Q: What does LDA give for anhydrite II (CaSO4) (uniaxial strain ε = +0.8% along [100])?
A: The electron band mass is 0.53 mₑ.

Q: What does PBEsol give for ZnHgS2 (P4/mmm)?
A: The E_f is -0.23 eV/atom.

Task: estimate the rev-vdW-DF2 result for MnTiO2Br2 (Pmm2).
Answer: ρ_calc 4.394 g/cm³, average distance from each atom to its closest neighbor 2.169 Å, cell parameter a 3.440 Å, lattice parameter b 3.777 Å, cell length c 8.569 Å and ⟨d_NN⟩ (Ti site, 4-fold coordination) 1.959 Å

Q: What does SevenNet-0 (machine-learned potential) give for the Mn-Co-Ni compound MnCoNi2 (Pmmm)?
A: The volume is 11.1 Å³/atom.